First-principles data

* As [Cmce], sheet, 1 layer: PBE+D3(BJ) energy of cleavage 0.6 J/m^2